molybdenum disilicide [I4/mmm], Si_Mo–V_Mo defect complex by PBEsol (remark: the same calculation in r2SCAN missed its lab check on diffusion in compounds; a lower path may exist) -> migration barrier (in the basal plane) 4.31 eV, migration barrier counted from the lowest metastable state on its path (in the basal plane) 3.95 eV, migration barrier (along c) 6.53 eV
GB diffusion of Bi in the Σ5 (210)[001] symmetric tilt GB of fcc Cu by RPBE (remark: the same calculation in r2SCAN missed its lab check) -> energy of the substitutional Bi above the most stable state of Bi there 0.47 eV, energy of the pair of substitutional Bi and a vacancy on Cu sites above the most stable state of Bi there 0.00 eV, energy of the Bi interstitial or interstitialcy above the most stable state of Bi there 0.57 eV
RhCl(PF3)* dissociation to Rh(PF3)* + Cl* at the (100) surface of rhodium by optB88-vdW//rev-vdW-DF2 (remark: the same calculation in rev-vdW-DF2 missed its lab check) -> activation barrier from the adsorbed reactant 0.09 eV
β-Ga2O3 [C2/m], Mg on Ga's site next to a vacancy of Ga, on the Ga site with 4 O neighbours at a mean 1.84 Å and the Ga site with 6 O neighbours at a mean 2.00 Å, net spin 2 μB at charge -2 and 1 μB at charge -3, in a metastable form at charge -3 by HSE06 (remark: the pair isn't bound at some charges; its two charges lie on unlike sites; from an extrapolated curve; such barriers missed their lab check, and real ones can be far lower) -> classical capture barrier from the configuration-coordinate curves (electron capture at charge -2) 0.02 eV
AlH$_3$ adsorbed on the Pt(111) surface by optB88-vdW//rev-vdW-DF2 (remark: the same calculation in rev-vdW-DF2 missed its lab check) -> adsorption energy (negative if bound) -3.29 eV, formation energy (against Al(s) and H2(g)) -2.08 eV
As vacancy near the HfO$_2$/Ga-terminated GaAs(001) interface, 7.6 Å into the GaAs from interface 1, the upper cation-terminated (001) face of GaAs against HfO2, at a site bonded to 4 Ga, Fermi level at the VBM of GaAs, against grey As by r2SCAN (remark: one site in one model; not checked against measurements) -> formation energy (charge +3) 4.00 eV, formation energy (charge +2) 3.75 eV, formation energy (charge +1) 3.14 eV, formation energy (charge 0) 3.55 eV, formation energy (charge -1) 3.90 eV
wurtzite ZnO [P63mc], Ru on Zn's site, net spin 0 μB at charge +2 and 1 μB at charge +1, in a metastable form at charge +1 by r2SCAN (remark: this method missed its lab check) -> transition level above valence band (+2/+1) 0.99 eV, transition level below conduction band (+2/+1) 0.27 eV
monoclinic zirconia [P2$_1$/c], chromium atom occupying a zirconium lattice site, charge -2, spin 2, about C1 symmetry, nucleus: O with 1 Cr at 2.00 Å and 2 Zr at 2.00 to 2.10 Å, 2.0 Å from the atom with the most spin by HSE06 -> isotropic ¹⁷O hyperfine coupling a 3.02 MHz, axial ¹⁷O hyperfine coupling b (A∥ = a + 2b) 0.25 MHz, quadrupole coupling eQVzz/h of ¹⁷O -0.61 MHz, field-gradient asymmetry η 0.67, net spin on the atom (in its Voronoi cell) 0.027 electrons, net s spin on the atom (in its PAW sphere) -0.002 electrons
bare monoclinic HfO2(001), surface Hf atom (bonded to 6 O; 0.9 Å below the adsorbate-free surface's top heavy atom) beside reacted SiMe3(NHSiMe3) (split into C3H10NSi (on Hf) and C3H9Si (on O)), coverage 0.95 per nm² by r2SCAN ΔSCF on r2SCAN+rVV10 geometries (remark: its lab check passed, but had no case like this; the surface is metastable, as it has a lower form; other products may be lower; less sure for a transition metal in a compound) -> core-level Hf 4f7/2 binding-energy shift (relative to the substrate's own line) -0.15 eV, initial-state part of the Hf 4f7/2 shift (relative to the substrate's own line) -0.25 eV, final-state (screening) part of the Hf 4f7/2 shift (relative to the substrate's own line) 0.10 eV
Sr$_5$Ti$_4$O$_{13}$:La,Al (RP structure, 2 La_Sr and 2 Al_Ti per 2 f.u.), lowest-energy arrangement found, stress-free, in P-1, axes from the undistorted RP structure with a ≤ b by LDA (remark: the same calculation in PBEsol on the r2SCAN+rVV10 structure missed its lab check) -> optical permittivity along a 5.39, optical permittivity along b 5.39, optical permittivity along c 5.21
a-Ga-Zn-O (cation ratio Ga:Zn = 1:5), O atom (bonded to 4 Zn; 3.19 Å from the defect) at an O vacancy holding one H (charge +1; as H on metal; the missing O was bonded to 4 Zn; nearest metals Zn at 1.6 Å, Zn at 2.0 Å, Zn at 2.1 Å, Zn at 2.9 Å and Zn at 3.5 Å) by r2SCAN (remark: not checked against measurements; a learned potential made the glass; without the cell's charged background, about 0.2 eV higher per unit of positive charge; with the core hole its sign may differ) -> initial-state O 1s binding-energy shift (relative to its element's mean in the defect-free film) -0.25 eV, initial-state O 1s binding-energy shift (relative to the same atom without the defect) -0.16 eV
amorphous In-Ga-Zn oxide (In:Ga:Zn = 2:3:1), O atom (bonded to 2 In and 2 Ga; to 1 In and 2 Ga without the defect; 3.99 Å from the defect) at an O vacancy (charge +2; the missing O was bonded to 2 In, 1 Ga and 1 Zn; nearest metals In at 2.0 Å, Zn at 2.0 Å, In at 2.4 Å, Ga at 2.6 Å and Ga at 3.6 Å) by HSE06 on r2SCAN geometries (remark: such values missed their lab check; a learned potential made the glass) -> quadrupole coupling C_Q of ¹⁷O 3.31 MHz
bare siloxane-terminated α-quartz SiO$_2$(0001), reaction GaMe3 → GaMe2* + Me* (dissociative adsorption), computational cell spanning 1.44 nm^2 by r2SCAN+rVV10 (remark: another bond may react more easily; may be largely strain; one edge is a state of the slab's back) -> calculated gap of the thin slab with its surface states (with the products adsorbed) 5.63 eV
iridium monosilicide [Pnma], I bound to the Ir vacancy, I coordinated by 6 Si and 4 Ir, vacancy formation energy included, I from HI releasing H$_2$, removed Ir referenced to elemental Ir by PBEsol on rescaled r2SCAN geometries (remark: not checked against measurements) -> solution energy (without zero-point energy) 5.15 eV, solution energy (with zero-point energy from r2SCAN) 5.17 eV
initially bare α-Al2O3(1-102), after replacing 1.6 O per nm² by 2 Cl each, reaction O(surface) + Cl2(g) → 2 Cl(surface) + 1/2 O2(g), 1.22 nm² cell by RPBE//r2SCAN+rVV10 (remark: not checked against measurements; a rebuilt layer, which a real surface needn't reach) -> mean reaction energy (from zero up to this coverage) -0.52 eV
In$_2$O$_3$ in the Ia-3 structure with 3.12% substitution of In by Ce (9.5×10²⁰ cm⁻³), periodically repeated neutral dopants, site with 6 O neighbors and point symmetry 2, r2SCAN lattice constants of the pristine host, no SOC by LAK on r2SCAN geometries (remark: not checked against measurements; another form is close in energy, and other methods may prefer it; dopant states pin the Fermi level, so the carrier count is an estimate) -> Fermi level above the conduction band edge 0.635 eV
Si(110) with a single hydrogen atom chemisorbed on each first-layer silicon atom, etch step (*Si)(*SiH)Si(OH)2 + H2O(g) → (*SiH)Si(OH)3 + *SiH (H2O breaking the Si-Si back bond; once the site has reacted with 1 H2O), lateral cell size: 1.25 nm² by r2SCAN+rVV10 (remark: not checked against measurements) -> adsorption energy before reaction (negative if bound) -0.51 eV, reaction energy (from the separated reactants to the product) -1.62 eV
wurtzite GaN [P63mc], Mn on Ga's site next to Sc on Ga's site, charge -1, spin 5/2, about Cs symmetry, nucleus: Sc with 4 N at 2.02 to 2.07 Å, part of the defect, 3.2 Å from the atom with the most spin by DD-PBE0 on HSE06 geometries (remark: not checked against measurements) -> quadrupole coupling eQVzz/h of ⁴⁵Sc 8.05 MHz
interstitially incorporated Zr in amorphous Ru$_{37}$Ta$_{37}$N$_{26}$, starting positions at the largest voids, after relaxation, mean over sites by r2SCAN (remark: not checked against measurements; a learned potential made the glass) -> solution energy (against bulk Zr) -0.67 eV
gas-phase dissociative ionization e⁻ + SeMe(NHtBu) → Se(NHtBu) + CH3⁺ + 2 e⁻ by ωB97M-V//ωB97X-D3(BJ) (remark: not checked against measurements) -> thermochemical threshold energy at 0 K 12.00 eV
wet-etch step in which HCl in water breaks the Ga-N bond of the GaN cluster model GaF$_2$(H$_2$O)-NHGa(OH)$_2$(H$_2$O), 1 M pre-complexed etchant, +3 explicit H2O, new metal-ligand bond forms first by ωB97M-V/SMD//B3LYP-D4 (remark: this method missed its lab check; includes the metal's uptake of water; the metal may hold too few waters; forms with a further bridge, which can be much lower, were left out) -> electronic energy of the reactant complex relative to the separated reactants -123.4 kJ/mol, electronic energy of the first transition state relative to the separated reactants (Ga-Cl forms) -100.0 kJ/mol, electronic energy of the intermediate relative to the separated reactants (with the bond whole and a new group other than water on the metal) -117.5 kJ/mol, electronic energy of the second transition state relative to the separated reactants (Ga-N breaks and H transfer) -58.1 kJ/mol, electronic energy of the product complex relative to the separated reactants -124.9 kJ/mol
atomic nitrogen incorporated interstitially just below the (10-10)-oriented Ru surface, N adlayer at 4.3 at./nm² (3 at./cell), most weakly held atom buried at its energetically preferred site 2.15–4.3 Å down, rest of the layer still on the surface by rev-vdW-DF2 (remark: this method missed its lab check on pure metals) -> energy relative to N on the surface 2.37 eV
tungsten [Im-3m], Al_W + O_i defect complex, supercell, N$_{sites}$ = 108 by RPBE on rescaled r2SCAN geometries (remark: not checked against measurements; the interaction reaches far, so further shells and periodic images may matter) -> binding energy (of the most stable configuration found, positive if they attract) 1.282 eV
amorphous In-Ga-Zn oxide (In:Ga:Zn = 1:3:2), 15 O atoms (those within 4 Å of the defect) at an O vacancy (charge 0; the missing O was bonded to 1 In, 2 Ga and 1 Zn; nearest metals In at 1.6 Å, Ga at 2.0 Å, Zn at 2.1 Å, Ga at 2.2 Å and Zn at 3.6 Å) by r2SCAN (remark: not checked against measurements; a learned potential made the glass) -> mean initial-state O 1s binding-energy shift (relative to the same atoms without the defect) 0.06 eV
AlNTi$_2$ [P6$_3$/mmc], B bound to the Al vacancy, B adjacent to 6 Al and 6 Ti by r2SCAN+rVV10 on rescaled r2SCAN geometries (remark: not checked against measurements) -> binding energy of interstitial B to the vacancy (positive if they attract, without zero-point energy) 1.89 eV, binding energy of interstitial B to the vacancy (positive if they attract, with zero-point energy from r2SCAN) 1.94 eV
hydroxylated hexagonal La2O3(0001), with 10.0 OH per nm², reaction O-H* + SiH3(NiPr2) → O-SiH3* + HNiPr2 (first ligand exchange), 1.20 nm² cell by transition-state theory on HSE06-D3(BJ)//r2SCAN+rVV10 (remark: r2SCAN+rVV10 missed its lab check on barriers; a higher saddle may lie on the way) -> log10 of the rate constant of crossing the barrier in s⁻¹ (from the adsorbed state, 100 °C) 10.4, log10 of the rate constant of crossing the barrier in s⁻¹ (from the adsorbed state, 200 °C) 10.9, log10 of the rate constant of crossing the barrier in s⁻¹ (from the adsorbed state, 300 °C) 11.2, log10 of the rate constant of crossing the barrier in s⁻¹ (from the adsorbed state, 400 °C) 11.5
adsorbate-free Al(111), C atom (in C6H7; bonded to 3 C, and to Al of the surface) of reacted Pt(MeCp)Me3 (split into C3H9Pt (on Al) and C6H7 (on Al)), coverage = 0.91/nm2 by r2SCAN+rVV10 (remark: other products may be lower) -> shortest bond length C-C 1.42 Å, longest bond length C-C 1.49 Å, bond length C-Al (to the surface) 2.30 Å, height above the adsorbate-free surface's top heavy atom 4.1 Å
bare Ir(111), ordered monolayer of the carboxylic acid C7H5F9O2 (R-COOH → RCOO* + ½ H2, R = 1H,1H,2H,2H-perfluorohexyl), 2.24 molecules per nm², 1 per cell by optB88-vdW on rev-vdW-DF2 geometries (remark: not checked against measurements; noisy by about 0.05 eV) -> work function of the uncoated surface 5.78 eV
amorphous In-Ga-Zn oxide (In:Ga:Zn = 2:1:3), O atom (bonded to 1 Ga and 3 Zn at 1.96 to 2.03 Å), defect-free, quenched sample 6 by HSE06 on r2SCAN geometries (remark: such values missed their lab check; a learned potential made the glass) -> quadrupole coupling C_Q of ¹⁷O -3.27 MHz
rhombohedral LaAlO3 [R-3c], Sb on Al's site, in its lowest form at each charge by HSE06 (remark: rough, as the host's stress is far from linear; not checked against measurements) -> change in formation energy at a hydrostatic volume change of -1.5% (charge +2, Fermi level at the valence band top) 225 meV, change in formation energy at a hydrostatic volume change of +1.5% (charge +2, Fermi level at the valence band top) -216 meV, change in formation energy at -2% biaxial strain in the (001) plane (charge +2, Fermi level at the valence band top) 517 meV, change in formation energy at +2% biaxial strain in the (001) plane (charge +2, Fermi level at the valence band top) -274 meV, change in formation energy at -1% strain under uniaxial stress along [100] (charge +2, Fermi level at the valence band top) 208 meV, change in formation energy at +1% strain under uniaxial stress along [100] (charge +2, Fermi level at the valence band top) 12 meV
beta-silicon nitride, interstitial zinc atom, neutral defect, directionally averaged by r2SCAN + T-matrix and Boltzmann transport (remark: this method missed its lab check; this method makes the pure crystal's conductivity far too high; rough, as an atom is too loosely held to be harmonic) -> lattice thermal conductivity at 300 K (1e17 defects/cm³) 205 W/(m K), lattice thermal conductivity at 300 K (1e18 defects/cm³) 202 W/(m K), lattice thermal conductivity at 300 K (1e19 defects/cm³) 184 W/(m K), lattice thermal conductivity at 300 K (1e20 defects/cm³) 117 W/(m K), lattice thermal conductivity at 300 K (1e21 defects/cm³) 43.8 W/(m K)
the aqueous cleavage of the Mo-O bond of MoO2(OH)-OMoO2OH (a cluster model of MoO3) by H3PO4, 1 further explicit water, etchant at 1 mol/L, an alternative to the lowest path found, a path on which the metal first binds the new group by ωB97M-V/SMD//B3LYP-D4 (remark: this method missed its lab check; the metal has fewer neighbors than in many solids, so may react far more easily than its film; the metal may hold too few waters; ωB97M-V's barriers on metals are below measured ones; forms with a further bridge, which can be much lower, were left out) -> Gibbs energy barrier at 25 °C (largest rise from the reactants or any minimum reached first) 48.7 kJ/mol